Computed values

AgAuTe (C2/m, no. 12)
functional: DFT (r2SCAN)
volume: 25.7 Å³/atom

Th3Pd5-type Er3Si5
functional: DFT (r2SCAN)
volume: 18.9 Å³/atom

LaAgSi2 (Cmcm, no. 63)
functional: DFT (r2SCAN)
volume: 20.5 Å³/atom

Sc7Al8WF48 (R-3, no. 148)
functional: DFT (r2SCAN)
volume: 13.2 Å³/atom